{"formula": "Hf5Co2Au", "sg": "I4/mcm", "case": "neutral Hf interstitial, 32-atom cell, from the pure elements", "xc": "DFT-PBEsol", "ΔEf [eV]": 2.47}
{"formula": "Ba3Pt4Sn4", "sg": "I-42m", "xc": "DFT-r2SCAN", "a [angstrom]": 8.462, "c-axis lattice parameter [angstrom]": 8.438}
{"formula": "Co5Ni2Ge4", "sg": "P3m1", "xc": "DFT-r2SCAN", "a [angstrom]": 3.958, "c-axis lattice parameter [angstrom]": 9.898}
{"formula": "Zr3AlN", "sg": "Cmcm", "case": "Hf substituting for Zr (14-fold site), 5.56% Hf", "xc": "DFT-HSE06", "DOS near EF (about ±0.4 eV) [states/eV per atom]": 0.418}
{"formula": "Na4Al2Sc2Te3Se5", "sg": "Cm", "xc": "DFT-PBEsol", "remark": "doubtful: the gap is so narrow that the bands may be inverted", "CBM effective mass [m_e]": 0.36}
{"formula": "LaAg2Al2", "sg": "Fmmm", "xc": "TM", "DOS near EF (about ±0.4 eV) [states/eV per atom]": 0.598}
{"formula": "Sc4Zn", "sg": "I4/mmm", "case": "Ga substituting for Zn, 1 in 5", "xc": "DFT-r2SCAN", "ΔE_sub [eV]": -0.66}
{"formula": "Au7Ag6", "sg": "R-3m", "xc": "DFT-PBEsol", "lowest zone-centre optic mode frequency (negative when imaginary) [cm-1]": 11.68}
{"formula": "BaCuBiSe3 (010)", "sg": "P21/m", "case": "6.2 Å thick layer", "xc": "HSEsol", "calculated Eg [eV]": 1.49}
{"formula": "Ge7S2Se4Te", "sg": "R3m", "case": "As_Te, 1 of 4 replaced", "xc": "DFT-HSE06", "ΔE_sub [eV]": 0.34}
{"formula": "CaMg3Nb2N6", "sg": "P1", "xc": "DFT-PBEsol", "average volume per atom [Å³/atom]": 12.9}
{"formula": "CaRh6Ge3Sb", "sg": "P-6m2", "case": "In_Ge, 1 of 9 replaced", "xc": "DFT-HSE06", "ΔE_sub [eV]": 1.14}
{"formula": "Cu3Nb2O8", "sg": "P-1", "case": "Zn_Nb, 1 of 4 replaced", "xc": "vdW-DF2", "remark": "not the ground state", "total spin magnetic moment of the cell [μB]": 2.999, "largest local spin magnetic moment μ_spin [μB]": 0.571}
{"formula": "Ag2TlAlS4", "sg": "I-4", "case": "Pb_Ag (site 1 of 2), 1 of 8 replaced", "xc": "DFT-HSE06", "remark": "doubtful", "calculated largest gap near EF [eV]": 1.167}
{"formula": "VPtB", "sg": "Cmcm", "xc": "DFT-HSE06", "remark": "doubtful: it includes the strain energy of another functional's geometry", "heat of formation [eV atom⁻¹]": -0.72}
{"formula": "UMoC2 (001)", "sg": "Pnma", "case": "11.0 Å thick layer", "xc": "DFT-r2SCAN", "work function [eV]": 4.80}